| Formula | System | Theory | Remark | Reaction energy (each species adsorbed separately) [eV] |
|---|---|---|---|---|
| reaction Ir(Me-amd)(CO)* → Ir(Me-amd)* + CO* on Si-terminated IrSi(011) (axes b < a < c) | Me-amd: N,N'-dimethylacetamidinate | rev-vdW-DF2 | this method puts whole depositions too far uphill | 0.57 |